DFT results

(010) Pt2Si2TiZr surface (Pmc21), film 14.9 angstroms in thickness by r²SCAN+SOC (remark: doubtful: it includes the strain energy of another functional's geometry) -> surface formation energy 2.4 J/m²